## Zn2Hg2S2TeSe (space group Pm)
DFT-HSE06 results
remark: doubtful: it includes the strain energy of another functional's geometry
ΔE_mix vs. P3m1 ZnHgSSe and P3m1 ZnHgSTe: 2.071 meV atom⁻¹